First-principles data

Formula, Symmetry, Case, Theory, Remark, E_surf [J m⁻²]
rhombohedral iridium platinum antimonide (IrPt3Sb8), R-3, "(0001)-oriented surface, 11.2 Å thick film", PBEsol, -, 1.14
tetragonal magnesium scandium selenide (Mg4ScSe5), I4/mmm, "(110)-oriented surface, 10.8 Å thick film", r²SCAN, -, 0.44
tetragonal Mg2Au3Bi intermetallic, P4/mmm, "(110)-oriented surface, 9.4 Å thick film", LDA, doubtful: it includes the strain energy of another functional's geometry, 0.83
rhombohedral magnesium cadmium zinc sulfide (MgCd2ZnS4), R3m, "(11-20)-oriented surface, 8.0 Å thick film", HSE06, -, 0.42
cubic TiVMoPt intermetallic, F-43m, "(110)-oriented surface, 6.5 Å thick film", PBEsol, -, 2.55
(101) tetragonal At6 Rb2 Te1 surface, I4/m, 6.7 Å thick film, PBEsol, -, 0.07
tetragonal Ca4Mg intermetallic, I4/m, "(110)-oriented surface, 13.6 Å thick film", HSE06, doubtful: it includes the strain energy of another functional's geometry, 0.50
tetragonal ZrNi2Cu intermetallic, I4/mmm, "(100)-oriented surface, 5.7 Å thick film", r²SCAN+rVV10, -, 2.40